DFT results

formula & case & functional & remark & E_des(etch product) [eV] \\
\hline
(10-14) NiCl₂ surface & reaction Ni(THF)* + 2 Cl* → Ni vacancy + NiCl2(THF)(g) at a top Ni atom (originally bonded to 5 Cl), cell area 1.44 nm² & RPBE//r²SCAN+rVV10 & not checked against measurements & 1.13 \\